crystal  symmetry  case  theory  result
D022 NbPd3  -  Cd_{Nb}, Cd doping level: 11.1%  DFT-r2SCAN  cell length a 3.917 angstrom; c-axis lattice parameter 8.000 angstrom; avg. dopant–NN distance (12 neighbors) 2.840 angstrom; ΔV_atom/V_atom 0.481 %
orthorhombic Au1 Ni1 Pd1 Ta1  F222  -  DFT-PBEsol  N(E) within ~0.4 eV of EF 0.662 states/eV per atom; VRH shear modulus G 72.53 GPa; isotropic Young's modulus in the Voigt–Reuss–Hill (VRH) scheme 197.0 GPa; ΔH_mix relative to TaPd2Au (I4/mmm) and TaNi2Au (I4/mmm) 32.43 meV per atom; Poisson's ratio νH in the Hill approximation 0.358; polycrystalline longitudinal sound velocity 4.607 km s⁻¹
Hf1 O2  -  slab cut parallel to the (100) plane, ~7 Å thick  HSEsol  calculated smallest direct gap 5.358 eV
tetragonal Ba3 Ca1 F8  I4/mmm  V_{F}[0], supercell of 24 atoms  RS-DDH  calculated largest energy gap near the Fermi level 7.058 eV; calculated electronic gap between occupied and empty levels 2.738 eV; net magnetic moment of the simulation cell (spin only) 1 μB; largest on-site spin moment 0.034 μB
trigonal Hf1 Mo1 N4 Ti2 (11-20) surface  P-3m1  slab thickness = 7.3 Å  optB88-vdW  vacuum work function 3.77 eV
triclinic Nb3 Ni9 Ti2 Zr1  P1  -  DFT-PBEsol  cell volume per atom 13.1 Å³ per atom
Hf2TiS5Se  Cm  sheet, 1 layer  HSE06+D3  nearest-neighbor distance averaged over all atoms 2.487 angstrom; vertical height h between the lowest and highest atoms 3.055 angstrom; cell length a 3.574 angstrom; b-axis lattice constant 18.55 angstrom
tetragonal As4 La2 Mg1 Pd3  P-4m2  Cd_{Mg}, 1 in every 4 substituted  DFT-HSE06  N(E) within ~0.4 eV of EF 0.273 states/eV per atom